Within GGA-PBEsol, the (10-10) surface of Au5Sn [R32] (5.9 Å film) is found to have a surface formation energy of 0.86 J/m2. the TiMo₈(100) surface [C2/m, #12] (12.0 Å film) was studied in GGA-PBEsol, where its surface formation energy equals 3.37 J/m2. Within r²SCAN+D3(BJ)+SOC, the Mg₅YAg₆(001) surface [P2/m, #10] (7.1 Å film) is found to have a surface formation energy of 1.17 J/m2. The (11-20) surface of FePt2 [P63/mmc] (8.6 Å film) was studied in GGA-PBEsol, where its surface formation energy equals 1.92 J/m2. the CaIrSn(100) surface [P4/nmm, #129] (8.8 Å film) was studied in MACE-MPA-0 (machine-learned potential), where its surface formation energy equals 0.76 J/m2. Within PET-OMAD-S (machine-learned potential), the In₅N₂PAs₂(112̄0) surface [R3m, #160] (3.9 Å film) is found to have a surface formation energy of 0.38 J/m2. the VPtB(001) surface [Cmcm, #63] (4.4 Å film) was studied in r2SCAN meta-GGA, where its surface formation energy equals 2.94 J/m2. the Zr₂PdZn₂(101) surface [P4/mbm, #127] (10.0 Å film) was studied in OFR2 (remark: doubtful: it includes the strain energy of another functional's geometry), where its surface formation energy equals 1.81 J/m2. the RbAg₂Cl₃(010) surface [Immm, #71] (8.2 Å film) was studied in GGA-PBEsol, where its surface formation energy equals 0.18 J/m2. The (10-10) surface of Ca2CdO3 [P-3m1] (5.9 Å film) was studied in rSCAN (remark: doubtful: it includes the strain energy of another functional's geometry), where its surface formation energy equals 1.65 J/m2. Within SevenNet-0 (machine-learned potential), the MgIn₆Sn₂(101̄1) surface [P3̄m1, #164] (8.2 Å film) is found to have a surface formation energy of 0.29 J/m2. the CsSrSbBr₆(112̄0) surface [P312, #149] (3.8 Å film) was studied in GGA-PBEsol, where its surface formation energy equals 0.18 J/m2. Within r²SCAN+D3(BJ)-ATM, the Ta₁₀W(001) surface [C2/m, #12] (18.5 Å film) (remark: doubtful: it includes the strain energy of another functional's geometry) is found to have a surface formation energy of 3.24 J/m2. Within r²SCAN+rVV10, the Ti₆CoCu(100) surface [I4/mmm, #139] (6.3 Å film) is found to have a surface formation energy of 2.17 J/m2. the double perovskite MgLa₂PtO₆(010) surface (5.6 Å film) was studied in r2SCAN meta-GGA, where its surface formation energy equals 1.58 J/m2. Within r²SCAN+rVV10, the Ru₂NiAl₃(110) surface [P4/mmm, #123] (8.4 Å film) is found to have a surface formation energy of 2.51 J/m2. the MnFe₂Ni₃(010) surface [Amm2, #38] (6.9 Å film) was studied in GGA-PBEsol, where its surface formation energy equals 2.58 J/m2. Within HSE06 hybrid DFT, the Pd₄NiIn₅(110) surface [P4/mmm, #123] (9.1 Å film) (remark: doubtful: it includes the strain energy of another functional's geometry) is found to have a surface formation energy of 0.91 J/m2. Within r2SCAN meta-GGA, the Pt₃AuZn₂(110) surface [P4/mmm, #123] (10.1 Å film) is found to have a surface formation energy of 1.61 J/m2. the Mg₄PdAl(100) surface [I422, #97] (16.8 Å film) was studied in r²SCAN+rVV10 (remark: doubtful: it includes the strain energy of another functional's geometry), where its surface formation energy equals 1.10 J/m2. Within r²SCAN+SOC, the GeSiC(110) surface [I4₁md, #109] (3.6 Å film) (remark: doubtful: it includes the strain energy of another functional's geometry) is found to have a surface formation energy of 1.41 J/m2. Within HSE06 hybrid DFT, the Sc₃AgIn₂(101̄0) surface [P3̄m1, #164] (8.5 Å film) (remark: doubtful: it includes the strain energy of another functional's geometry) is found to have a surface formation energy of 1.22 J/m2. Within DFT-LDA, the chalcopyrite AgInSe₂(110) surface [I4̄2d, #122] (4.3 Å film) (remark: doubtful: it includes the strain energy of another functional's geometry) is found to have a surface formation energy of 0.39 J/m2. Within GGA-PBEsol, the (110) surface of Zr2MoCu [P4/mmm] (9.4 Å film) is found to have a surface formation energy of 2.02 J/m2.